Sn3SSe5 (R3)
functional: r2SCAN+D3(BJ)
V/N: 25.8 Å³ per atom

MgAgInSe3 (magnesium silver indium selenide) (Cm)
functional: HSE06
V/N: 27.7 Å³ per atom

Sn4HfS6Se4 (P3m1), (0001) plane strained biaxially by +1.5%, remaining dimensions unchanged
functional: HSE06+D3(BJ)
calculated lowest direct bandgap: 1.629 eV

Ta-V compound Ta2V3 (Fmmm)
functional: GGA-PBEsol
average DOS within approximately ±0.2 eV of the Fermi level: 1.354 states/eV per atom

Cu3Au-type SnPd3
functional: vdW-DF2
remark: without LO-TO splitting
highest optical phonon frequency at Γ: 158 1/cm

MgBiO3 (R-3)
functional: BEEF-vdW
Θ_D (elastic): 423.4 K

MoWSrBaO8 (I-4)
functional: HSE06
calculated band gap: 5.77 eV

YIn2AlN4 (yttrium indium aluminum nitride) (Pm)
functional: M11
calculated lowest direct bandgap: 7.237 eV